Simulation summary

nickel monoaluminide (space group Pm-3m, #221), Pd diffusion by exchange with a vacancy, substituting for Ni, as a complex with a vacant Ni site by RPBE on r²SCAN geometries (remark: not checked against measurements; an upper bound; activation energies built on it missed their lab check) -> migration barrier (in all three dimensions) 2.37 eV, top of the highest hop in which the guest moves (above the lowest guest-vacancy pair) 2.21 eV
diffusion of the Si vacancy in bulk MnP-type NiSi by RPBE (remark: not checked against measurements) -> migration barrier 0.88 eV
surface Si vacancy on Si-terminated TiSi(100) (FeB structure), ideal bulk truncation, energetically most favorable termination by RPBE (remark: the same calculation in r2SCAN missed its lab check on pure metals' adatoms; its lowest form is 2 × Si vacancy plus Si adatom; may not be converged with the cell's size; uses lower magnetic states in which it wasn't relaxed; this ideal face wouldn't be stable in equilibrium) -> migration barrier (along [010]) 1.30 eV, migration barrier counted from the lowest metastable state on its path (along [010]) 1.23 eV
tungsten silicide (space group I4/mmm, #139), In diffusion by exchange with a vacancy, substituting for Si, as a complex with a vacant Si site by optB86b-vdW on r²SCAN geometries (remark: not checked against measurements; activation energies built on it missed their lab check) -> migration barrier (within the (001) plane) 0.81 eV, upper bound on the migration barrier (in all three dimensions) 1.50 eV, top of the highest hop in which the guest moves (above the lowest guest-vacancy pair) 0.47 eV
Zr4Al3 (space group P6/mmm), Al vacancy by r²SCAN (remark: this method missed its lab check on diffusion in compounds) -> migration barrier (in the basal plane) 1.19 eV, activation energy of diffusion, formation plus migration (in the basal plane, stoichiometric crystal at 300 °C) 3.30 eV
fluorite-type cobalt disilicide, Co-vacancy-assisted migration of Co-site W, path: the lowest for long-range travel by PBEsol (remark: not checked against measurements) -> migration barrier 2.58 eV, migration volume (positive if pressure raises the barrier) 4.9 Å³, slope of the migration barrier with tensile biaxial strain in the (001) plane (minimum over orientations) -170 meV/%, slope of the migration barrier with tensile biaxial strain in the (001) plane (maximum over orientations) 101 meV/%, slope of the migration barrier with tensile strain under uniaxial stress along [100] (minimum over orientations) -106 meV/%, slope of the migration barrier with tensile strain under uniaxial stress along [100] (maximum over orientations) 62 meV/%
TaC (space group Fm-3m), Zn migration by the interstitial mechanism by RPBE on r²SCAN geometries (remark: not checked against measurements) -> migration barrier (in all three dimensions) 2.10 eV, solution energy at the highest saddle (against bulk Zn) 10.30 eV
carbon (space group Fd-3m, #227), C-vacancy-assisted migration of C-site N, path: the lowest for long-range travel, charge 0 by r²SCAN -> migration barrier 5.66 eV
Ta2Si (space group I4/mcm), Ta-Si divacancy by r²SCAN (remark: this method missed its lab check on diffusion in compounds) -> migration barrier (in the basal plane) 1.55 eV, activation energy of diffusion, formation plus migration (in the basal plane, stoichiometric crystal at 300 °C) 6.81 eV, migration barrier (along c) 0.71 eV, activation energy of diffusion, formation plus migration (along c, stoichiometric crystal at 300 °C) 5.97 eV
wolfram (space group Im-3m, #229), Co diffusion by exchange with a vacancy, substituting for W, as a complex with a vacant W site by optB86b-vdW on r²SCAN geometries (remark: not checked against measurements) -> migration barrier (in all three dimensions) 1.61 eV, top of the highest hop in which the guest moves (above the lowest guest-vacancy pair) 0.60 eV, solute-vacancy binding energy (positive if they attract) 0.19 eV
lutetium monosilicide (space group Cmcm, #63), lutetium–silicon divacancy by r²SCAN (remark: this method missed its lab check on diffusion in compounds) -> migration barrier (along c) 1.39 eV, activation energy of diffusion, formation plus migration (along c, stoichiometric crystal at 300 °C) 4.86 eV
Si adatom on LaSi2(112) (ThSi2 prototype, Si-terminated), ideal bulk truncation, energetically most favorable termination by PBEsol (remark: the same calculation in r2SCAN missed its lab check on pure metals' adatoms; this ideal face wouldn't be stable in equilibrium) -> migration barrier (across [-110]) 1.38 eV